Within r2SCAN+rVV10 with the RPA's correction, a neutral Mg vacancy in Mg2ZrN2 (P-3m1) is found to have a magnesium vacancy energy E_vac with the random-phase approximation (RPA) correction of 1.40 eV.